{"formula": "hcp Mg", "sg": "P63/mmc", "case": "+1.5% biaxial strain in the (10-10) plane", "xc": "EAM (force field)", "E(ε) − E(0) [meV/atom]": 2.203, "average in-plane stress (tensile positive) [GPa]": 1.019}
{"formula": "wurtzite zinc monosulfide", "sg": "P6_3mc", "case": "uniaxial strain ε = -3% along [0001]", "xc": "Stillinger-Weber (force field)", "E(ε) − E(0) [meV/atom]": 4.040, "stress along the uniaxial loading direction (positive for tension) [GPa]": -2.314}
{"formula": "AlBaGeH", "sg": "P3m1", "case": "+1% equibiaxial strain in (0001)", "xc": "r2SCAN", "E(ε) − E(0) [meV/atom]": 1.696, "average in-plane stress (tensile positive) [GPa]": 1.363}
{"formula": "InAl2P2As", "sg": "I-4m2", "case": "+1.5% biaxial strain in the (001) plane", "xc": "revTPSS", "E(ε) − E(0) [meV/atom]": 3.145, "average in-plane stress (tensile positive) [GPa]": 1.508}
{"formula": "β-cristobalite silicon(IV) oxide", "sg": "I-42d", "case": "+2.25% equibiaxial strain in (001)", "xc": "PBE+D3(BJ)", "E(ε) − E(0) [meV/atom]": 1.869, "average in-plane stress (tensile positive) [GPa]": 0.969}
{"formula": "cubic cadmium(II) selenide", "sg": "F-43m", "case": "uniaxial strain ε = -2.4% along [001]", "xc": "bond-order (force field)", "E(ε) − E(0) [meV/atom]": 1.970, "stress along the uniaxial loading direction (positive for tension) [GPa]": -0.961}
{"formula": "B32 GaLi", "case": "-2% equibiaxial strain in (001)", "xc": "MACE-MPA-0 (machine-learned potential)", "E(ε) − E(0) [meV/atom]": 1.167, "average in-plane stress (tensile positive) [GPa]": -0.555}
{"formula": "potassium lanthanum sulfide", "sg": "R-3m", "case": "+4.5% equibiaxial strain in (0001)", "xc": "PBEsol+D3(BJ)", "E(ε) − E(0) [meV/atom]": 28.78, "average in-plane stress (tensile positive) [GPa]": 3.786}
{"formula": "HfSiC2", "sg": "R3m", "case": "+2% uniaxial strain along [0001], other dimensions held", "xc": "PBEsol", "E(ε) − E(0) [meV/atom]": 5.629, "stress along the uniaxial loading direction (positive for tension) [GPa]": 7.171}
{"formula": "GaCaSiH", "sg": "P3m1", "case": "-1.5% equibiaxial strain in (0001)", "xc": "MACE-MPA-0 (machine-learned potential)", "E(ε) − E(0) [meV/atom]": 3.762, "average in-plane stress (tensile positive) [GPa]": -2.437}
{"formula": "layered perovskite distrontium titanate", "case": "-2% equibiaxial strain in (001)", "xc": "PET-MAD-S 1.6 (machine-learned potential)", "E(ε) − E(0) [meV/atom]": 10.02, "average in-plane stress (tensile positive) [GPa]": -6.177}
{"formula": "greenockite (cadmium monosulfide)", "case": "+0.5% equibiaxial strain in (0001)", "xc": "PET-OMat-S (machine-learned potential)", "E(ε) − E(0) [meV/atom]": 0.367, "average in-plane stress (tensile positive) [GPa]": 0.446}
{"formula": "perovskite MgCNi3", "case": "+1% equibiaxial strain in (001)", "xc": "PET-MAD-S 1.6 (machine-learned potential)", "E(ε) − E(0) [meV/atom]": 2.235, "average in-plane stress (tensile positive) [GPa]": 3.233}
{"formula": "wurtzite GaN", "sg": "P63mc", "case": "-0.75% biaxial strain in the (0001) plane", "xc": "Stillinger-Weber (force field)", "E(ε) − E(0) [meV/atom]": 1.663, "average in-plane stress (tensile positive) [GPa]": -3.113}
{"formula": "Sn2GeSi", "sg": "P-4m2", "case": "+3% strain along [001], no Poisson relaxation", "xc": "r2SCAN", "E(ε) − E(0) [meV/atom]": 7.042, "stress along the uniaxial loading direction (positive for tension) [GPa]": 2.707}
{"formula": "metallic silver", "case": "+1.5% equibiaxial strain in (001)", "xc": "EAM (force field)", "E(ε) − E(0) [meV/atom]": 1.955, "average in-plane stress (tensile positive) [GPa]": 1.153}